Formula; System; Functional; Remark; Result
molecular H2 trapped interstitially in an amorphous In/Ga/Zn oxide, In:Ga:Zn = 1:1:2; mean of void-adjacent sites; HSE06 + transition-state theory with r2SCAN prefactors; "a learned potential made the glass; not checked against measurements"; "log₁₀(k/s⁻¹) of the lowest-barrier H2 migration hop at 100 °C, q = 0 0.0; log₁₀(k/s⁻¹) of the lowest-barrier H2 migration hop at 250 °C, q = 0 3.6; log₁₀(k/s⁻¹) of the lowest-barrier H2 migration hop at 400 °C, q = 0 5.5"
molecular H2 at an interstitial site in a-InGaZnO4 generated with a cooling rate of 270 K/ps; mean of void-adjacent sites; HSE06 (relaxed in HSE06) + transition-state theory with r2SCAN prefactors; "a learned potential made the glass; not checked against measurements"; "log10 rate constant (s⁻¹) for the lowest-barrier conversion of H2 into one metal-bound H and a hydroxyl, q = 0, T = 100 °C 6.3; log10 rate constant (s⁻¹) for the lowest-barrier conversion of H2 into one metal-bound H and a hydroxyl, q = 0, T = 250 °C 7.9; log10 rate constant (s⁻¹) for the lowest-barrier conversion of H2 into one metal-bound H and a hydroxyl, q = 0, T = 400 °C 8.7"
an O vacancy holding one H in amorphous Ga-Zn oxide (Ga:Zn = 2:1); mean over sites; DD-PBE0 + transition-state theory with r2SCAN prefactors; "a learned potential made the glass; not checked against measurements"; "lg(k/s⁻¹) for the lowest-barrier H jump from metal to metal at 100 °C in charge state +1 -12.3; lg(k/s⁻¹) for the lowest-barrier H jump from metal to metal at 250 °C in charge state +1 -5.0; lg(k/s⁻¹) for the lowest-barrier H jump from metal to metal at 400 °C in charge state +1 -0.9"
H_O (one H on an O site) in amorphous In-Ga-Zn oxide with In:Ga:Zn = 1:1:4; mean across sites; HISS + transition-state theory with r2SCAN prefactors; "a learned potential made the glass; not checked against measurements; in r2SCAN it would probably ionise first at some sites"; "lg(k/s⁻¹) for the lowest-barrier H jump from metal to metal at 100 °C in charge state +1 -12.8; lg(k/s⁻¹) for the lowest-barrier H jump from metal to metal at 250 °C in charge state +1 -5.4; lg(k/s⁻¹) for the lowest-barrier H jump from metal to metal at 400 °C in charge state +1 -1.2"
an O vacancy holding two H in amorphous In-Ga oxide (In:Ga = 2:1); mean over sites; HSE06 + transition-state theory with r2SCAN prefactors; "a learned potential made the glass; not checked against measurements; only 4 of 8 sites gave a value; in r2SCAN it would probably ionise first at some sites"; "log10 rate constant (s⁻¹) for the lowest-barrier conversion of two metal-bound H into one metal-bound H and a hydroxyl, q = 0, T = 100 °C -3.6; log10 rate constant (s⁻¹) for the lowest-barrier conversion of two metal-bound H into one metal-bound H and a hydroxyl, q = 0, T = 250 °C 1.3; log10 rate constant (s⁻¹) for the lowest-barrier conversion of two metal-bound H into one metal-bound H and a hydroxyl, q = 0, T = 400 °C 4.0"
V_O defect in amorphous In-Zn oxide, In/Zn = 5/1; mean across sites; HISS + transition-state theory with r2SCAN prefactors; "a learned potential made the glass; not checked against measurements"; "log10(rate/s⁻¹) at T = 100 °C, vacancy migration by the lowest-barrier single hop, charge +2 4.9; log10(rate/s⁻¹) at T = 250 °C, vacancy migration by the lowest-barrier single hop, charge +2 7.0; log10(rate/s⁻¹) at T = 400 °C, vacancy migration by the lowest-barrier single hop, charge +2 8.3"
interstitial H in non-crystalline Ga-Zn oxide of metal ratio Ga:Zn = 1:5; mean across sites; HSE06 (relaxed in HSE06) + transition-state theory with r2SCAN prefactors; "a learned potential made the glass; not checked against measurements"; "lg(k/s⁻¹) for the lowest-barrier H jump from metal to metal at 100 °C in charge state -1 2.2; lg(k/s⁻¹) for the lowest-barrier H jump from metal to metal at 250 °C in charge state -1 5.4; lg(k/s⁻¹) for the lowest-barrier H jump from metal to metal at 400 °C in charge state -1 7.1"
O vacancy with two H inside, in amorphous InGaZnO (cation ratio In:Ga:Zn = 2:1:2); mean across sites; HISS + transition-state theory with r2SCAN prefactors; "a learned potential made the glass; not checked against measurements"; "lg(k/s⁻¹) for the lowest-barrier H jump from metal to metal at 100 °C in charge state 0 4.5; lg(k/s⁻¹) for the lowest-barrier H jump from metal to metal at 250 °C in charge state 0 7.0; lg(k/s⁻¹) for the lowest-barrier H jump from metal to metal at 400 °C in charge state 0 8.3"
amorphous indium gallium zinc oxide (In:Ga:Zn = 3:1:1 in atomic ratio) with interstitial hydrogen; mean across sites; HSE06 (relaxed in HSE06) + transition-state theory with r2SCAN prefactors; "a learned potential made the glass; not checked against measurements"; "log10(k/s⁻¹) for the lowest-barrier proton transfer between O atoms at 100 °C, q = +1 5.7; log10(k/s⁻¹) for the lowest-barrier proton transfer between O atoms at 250 °C, q = +1 7.8; log10(k/s⁻¹) for the lowest-barrier proton transfer between O atoms at 400 °C, q = +1 8.9"
oxygen vacancy in amorphous In–Ga–Zn–O (In:Ga:Zn = 1:2:1); mean across sites; HISS + transition-state theory with r2SCAN prefactors; "a learned potential made the glass; not checked against measurements; in r2SCAN it would probably ionise first at most sites; a larger cell would probably lower r2SCAN's barrier at some sites"; "log10(rate/s⁻¹) at T = 100 °C, vacancy migration by the lowest-barrier single hop, charge 0 -14.3; log10(rate/s⁻¹) at T = 250 °C, vacancy migration by the lowest-barrier single hop, charge 0 -6.2; log10(rate/s⁻¹) at T = 400 °C, vacancy migration by the lowest-barrier single hop, charge 0 -1.7"
H_O (one H on an O site) in amorphous In-Ga-Zn oxide with In:Ga:Zn = 2:3:1; mean across sites; DD-PBE0 + transition-state theory with r2SCAN prefactors; "a learned potential made the glass; not checked against measurements; in r2SCAN it would probably ionise first at some sites"; "lg(k/s⁻¹) for the lowest-barrier H jump from metal to metal at 100 °C in charge state +1 -4.3; lg(k/s⁻¹) for the lowest-barrier H jump from metal to metal at 250 °C in charge state +1 0.6; lg(k/s⁻¹) for the lowest-barrier H jump from metal to metal at 400 °C in charge state +1 3.4"
V_O defect in amorphous In-Ga oxide, In/Ga = 3/1; mean across sites; DD-PBE0 + transition-state theory with r2SCAN prefactors; "a learned potential made the glass; not checked against measurements"; "log10(rate/s⁻¹) at T = 100 °C, vacancy migration by the lowest-barrier single hop, charge +2 6.2; log10(rate/s⁻¹) at T = 250 °C, vacancy migration by the lowest-barrier single hop, charge +2 8.1; log10(rate/s⁻¹) at T = 400 °C, vacancy migration by the lowest-barrier single hop, charge +2 9.2"
interstitial H in amorphous In-Ga-Zn oxide (In:Ga:Zn = 4:1:1); mean over sites; HSE06 (relaxed in HSE06) + transition-state theory with r2SCAN prefactors; "a learned potential made the glass; not checked against measurements"; "log10(k/s⁻¹) for the lowest-barrier proton transfer between O atoms at 100 °C, q = +1 6.7; log10(k/s⁻¹) for the lowest-barrier proton transfer between O atoms at 250 °C, q = +1 8.5; log10(k/s⁻¹) for the lowest-barrier proton transfer between O atoms at 400 °C, q = +1 9.5"
interstitial H in amorphous In-Ga-Zn oxide (In:Ga:Zn = 3:2:1); mean over sites; r2SCAN + transition-state theory; "a learned potential made the glass; not checked against measurements"; "log10(k/s⁻¹) for the lowest-barrier proton transfer between O atoms at 100 °C, q = +1 5.7; log10(k/s⁻¹) for the lowest-barrier proton transfer between O atoms at 250 °C, q = +1 7.6; log10(k/s⁻¹) for the lowest-barrier proton transfer between O atoms at 400 °C, q = +1 8.7"
an O vacancy holding two H in amorphous Ga2O3; mean over sites; HSE06 (relaxed in HSE06) + transition-state theory with r2SCAN prefactors; "a learned potential made the glass; not checked against measurements"; "log10 rate constant (s⁻¹) for the lowest-barrier conversion of two metal-bound H into one metal-bound H and a hydroxyl, q = 0, T = 100 °C -4.2; log10 rate constant (s⁻¹) for the lowest-barrier conversion of two metal-bound H into one metal-bound H and a hydroxyl, q = 0, T = 250 °C 0.8; log10 rate constant (s⁻¹) for the lowest-barrier conversion of two metal-bound H into one metal-bound H and a hydroxyl, q = 0, T = 400 °C 3.6"
oxygen vacancy in amorphous In–Ga–Zn–O (In:Ga:Zn = 4:2:3); mean across sites; DD-PBE0 + transition-state theory with r2SCAN prefactors; "a learned potential made the glass; not checked against measurements; in r2SCAN it would probably ionise first at most sites; a larger cell would probably lower r2SCAN's barrier at most sites"; "log10(rate/s⁻¹) at T = 100 °C, vacancy migration by the lowest-barrier single hop, charge 0 -10.3; log10(rate/s⁻¹) at T = 250 °C, vacancy migration by the lowest-barrier single hop, charge 0 -3.3; log10(rate/s⁻¹) at T = 400 °C, vacancy migration by the lowest-barrier single hop, charge 0 0.5"